{"compound": "m-HfO₂", "system": "Lu-Si pair (Lu_Hf–Si_Hf), charge 0, spin 1/2, about C1 symmetry, nucleus: Hf with 7 O at 2.02 to 2.27 Å, 2.12 Å from the atom with the most spin", "method": "DD-PBE0 on HSE06 geometries", "remark": "a lower, rearranged state exists; the isotropic part lacks core polarization", "¹⁷⁷Hf Fermi contact hyperfine interaction [MHz]": -21.2, "dipolar ¹⁷⁷Hf hyperfine coupling constant T (A∥ = a_iso + 2T) [MHz]": 0.75}
{"compound": "ordered Hf₀.₅Zr₀.₅O₂", "space_group": "Pc", "system": "substitutional Cr impurity at the Hf site, polar orthorhombic phase, Hf and Zr in alternate (001) planes, charge 0, spin 1, about C1 symmetry, nucleus: Hf with 7 O at 2.03 to 2.40 Å, 3.48 Å from the atom with the most spin", "method": "DD-PBE0 on HSE06 geometries", "remark": "hardly checked against measurements for such a metal; the isotropic part lacks core polarization", "¹⁷⁷Hf Fermi contact hyperfine interaction [MHz]": 1.52, "dipolar ¹⁷⁷Hf hyperfine coupling constant T (A∥ = a_iso + 2T) [MHz]": 0.15}